Within r²SCAN+rVV10, Au$_{2}$P$_{2}$S$_{6}$ [C2/m] is found to have an electric field gradient V$_{zz}$ at P of 2.72 ×10²¹ V/m² and an EFG asymmetry parameter η at the P site of 0.23.
Within r2SCAN, the lanthanum chromium nitride LaCrN$_{3}$ [C2/c] is found to have a La 5d electron count per atom (filled states) of 1.3, a centre of gravity of the occupied La 5d states with respect to the top of the valence band of -2.45 eV, a La 4f electron count per atom (filled states) of 0.2, a centre of gravity of the occupied La 4f states with respect to the top of the valence band of -1.39 eV, a Cr 3d electron count per atom (filled states) of 4.2 and a centre of gravity of the occupied Cr 3d states with respect to the top of the valence band of -3.27 eV.
Within r²SCAN+rVV10 shifted to the HSE06 gap, K$_{2}$TcBrCl$_{5}$ [I4mm] is found to have a lowest photon energy with direct absorption coefficient α$_{dir}$ ≥ 1 μm⁻¹ of 3.29 eV, a theoretical energy difference ΔE (absorption onset minus band gap) of 0.21 eV, a lowest photon energy with direct absorption coefficient α$_{dir}$ ≥ 10 μm⁻¹ of 3.33 eV, an α at 589 nm (direct transitions only) of 0.00 per μm and an ideal solar conversion efficiency of a 0.5 micron thick PV cell without phonon-assisted absorption of 2.2 %.
the Ba-Pt-Sn compound Ba$_{2}$Pt$_{2}$Sn [C2/c] was studied in r2SCAN, where its E$_{f}$ equals -0.89 eV per atom.